First-principles data

We ran r2SCAN+rVV10 on rescaled rev-vdW-DF2 geometries on inward diffusive transport of O at the mixed Si–Ti termination of TiSi(210) (axes b < c < a, the most weakly bound atom of an adsorbed layer of 10.3 O atoms/nm² (10 per cell), with the others left on the surface, from its most stable site up to 2.15 Å deep to that 2.15 to 4.3 Å deep) (remark: not checked against measurements) and found that its overall barrier (without zero-point energy) is 3.05 eV.
We ran rev-vdW-DF2 on the reaction CH2NCH2* → CH2NCH* + H* on Al-terminated Ni2Al3(10-11) and found that its C-H distance in the transition state (breaking bond) is 1.68 Å, its magnitude of the transition state's imaginary frequency (rigid slab) is 631 cm-1, its net Bader charge on the adsorbate in the transition state is -2.18 e and its zero-point correction to the forward barrier is -0.14 eV.
We ran r2SCAN+rVV10 on polar orthorhombic (Pca21) HfO₂ with La on 6.25% of the cation sites and Ta on 6.25% of the cation sites ((001) film, 0% biaxial strain, Hf₂₈La₂Ta₂O₆₄ SQS cell, homogeneous polarization switching via Pbcm with O crossing the cation planes) and found that its mean travel of the anions relative to the cations is 0.711 Å and its effective charge of an anion over its travel is -2.04 e.
We ran rev-vdW-DF2 on SiCl₂CH₃ adsorbed on tetragonal MoSi₂(110) with mixed Mo/Si termination and found that its net Bader charge on the adsorbate is -0.55 e, its work function change on adsorption (one adsorbate per 1.25 nm²) is 0.00 eV and its highest harmonic wavenumber of the adsorbate is 3038 cm-1.